DFT results

At the vdW-DF-cx level, La3YO8 in Cm (remark: doubtful: it includes the strain energy of another functional's geometry) shows a mixing enthalpy with respect to Amm2 LaO2 and Amm2 YO2 of 1.267 meV per atom. According to vdW-DF-cx, LaYO4 in P1 (remark: doubtful: it includes the strain energy of another functional's geometry) has a mixing enthalpy with respect to Amm2 LaO2 and Amm2 YO2 of 16.50 meV per atom.